First-principles data

orthorhombic AlMg2NO2 (space group #36); PBE0; volume 11.4 Å3/atom
MgHg2Te3 (space group Cmc21); PET-OMAD-S (machine-learned potential); B_0 38 GPa